DFT results

rhombohedral Sc4CuAgGa2 (space group R-3m) by DFT (r2SCAN) => average Bader volume of Sc 12.0 Å3, average Bader volume of Cu 22.6 Å3, average Bader volume of Ag 25.5 Å3, average Bader volume of Ga 26.6 Å3
orthorhombic LaRuAl (space group Pnma) by DFT (r2SCAN) => average Bader volume of La 21.3 Å3, average Bader volume of Ru 28.4 Å3, average Bader volume of Al 12.0 Å3
K4ScPa3Te8 (space group R-3m) by r2SCAN+rVV10 => average Bader volume of K 22.0 Å3, average Bader volume of Sc 12.6 Å3, average Bader volume of Pa 24.6 Å3, average Bader volume of Te 47.2 Å3
monoclinic GdV2O4 (space group C2) by r2SCAN+U => average Bader volume of Gd 13.7 Å3, average Bader volume of V 9.1 Å3, average Bader volume of O 12.2 Å3
orthorhombic La2Cu2Ga (space group Immm) by DFT (r2SCAN) => average Bader volume of La 24.2 Å3, average Bader volume of Cu 19.0 Å3, average Bader volume of Ga 23.4 Å3
orthorhombic Nb6Mo5Si (space group Immm) by DFT (r2SCAN) => average Bader volume of Nb 14.9 Å3, average Bader volume of Mo 18.1 Å3, average Bader volume of Si 18.4 Å3
cubic Zr3Sn (space group Pm-3m) by DFT (r2SCAN) => average Bader volume of Zr 19.6 Å3, average Bader volume of Sn 30.5 Å3
V4MoCr3 (space group Pmmm) by DFT (r2SCAN) => average Bader volume of V 11.3 Å3, average Bader volume of Mo 18.1 Å3, average Bader volume of Cr 13.9 Å3
LiRaB3S6 (space group Cc) by DFT (r2SCAN) => average Bader volume of Li 4.0 Å3, average Bader volume of Ra 31.2 Å3, average Bader volume of B 4.6 Å3, average Bader volume of S 34.5 Å3
trigonal YAgAu2Al2 (space group P-3m1) by DFT (r2SCAN) => average Bader volume of Y 15.8 Å3, average Bader volume of Ag 18.6 Å3, average Bader volume of Au 30.8 Å3, average Bader volume of Al 9.1 Å3
Mg3Cu2AgIn3 (space group P-62m) by DFT (r2SCAN) => average Bader volume of Mg 6.5 Å3, average Bader volume of Cu 20.4 Å3, average Bader volume of Ag 29.5 Å3, average Bader volume of In 26.6 Å3
monoclinic SmZrF7 (space group P21) by DFT (r2SCAN) => average Bader volume of Sm 14.6 Å3, average Bader volume of Zr 9.9 Å3, average Bader volume of F 16.0 Å3
RaAgTeF (space group P4/nmm) by r2SCAN+rVV10 => average Bader volume of Ag 21.9 Å3, average Bader volume of Ra 28.8 Å3, average Bader volume of Te 37.3 Å3, average Bader volume of F 15.3 Å3
tetragonal MnPt2Cu (space group I4/mmm) by DFT (r2SCAN) => average Bader volume of Mn 9.7 Å3, average Bader volume of Pt 18.0 Å3, average Bader volume of Cu 10.6 Å3
tetragonal RbAgMg2F6 (space group P4/mmm) by DFT (r2SCAN) => average Bader volume of Rb 20.4 Å3, average Bader volume of Ag 18.5 Å3, average Bader volume of Mg 4.4 Å3, average Bader volume of F 13.1 Å3
orthorhombic Ag4Au3Ge (space group Immm) by DFT (r2SCAN) => average Bader volume of Ag 16.5 Å3, average Bader volume of Au 19.4 Å3, average Bader volume of Ge 16.4 Å3
T′-La2PdO4 (space group I4/mmm) by DFT (r2SCAN) => average Bader volume of La 18.0 Å3, average Bader volume of Pd 17.2 Å3, average Bader volume of O 12.7 Å3
tetragonal LaPd2ZnAl (space group I-4m2) by DFT (r2SCAN) => average Bader volume of La 22.1 Å3, average Bader volume of Pd 25.5 Å3, average Bader volume of Zn 15.1 Å3, average Bader volume of Al 10.0 Å3
rhombohedral La6CoIr2Pt (space group R3) by DFT (r2SCAN) => average Bader volume of La 27.9 Å3, average Bader volume of Co 26.4 Å3, average Bader volume of Ir 34.2 Å3, average Bader volume of Pt 34.0 Å3
orthorhombic NaTl3Nb4O9(PO4)2 (space group Ama2) by DFT (r2SCAN) => average Bader volume of Na 8.6 Å3, average Bader volume of Tl 29.0 Å3, average Bader volume of Nb 9.1 Å3, average Bader volume of P 2.8 Å3, average Bader volume of O 14.9 Å3
monoclinic La5YSe6 (space group C2/m) by r2SCAN+rVV10 => average Bader volume of La 23.4 Å3, average Bader volume of Y 16.5 Å3, average Bader volume of Se 32.4 Å3
tetragonal Zr10CrSb4As (space group I422) by DFT (r2SCAN) => average Bader volume of Zr 17.7 Å3, average Bader volume of Cr 19.6 Å3, average Bader volume of Sb 30.3 Å3, average Bader volume of As 23.8 Å3
monoclinic Cs3Pb2NpS6 (space group C2/m) by r2SCAN+rVV10 => average Bader volume of Cs 36.6 Å3, average Bader volume of Pb 25.4 Å3, average Bader volume of Np 18.5 Å3, average Bader volume of S 31.3 Å3
monoclinic ZrTe2I2 (space group C2/m) by r2SCAN+rVV10 => average Bader volume of Zr 14.7 Å3, average Bader volume of Te 38.3 Å3, average Bader volume of I 41.7 Å3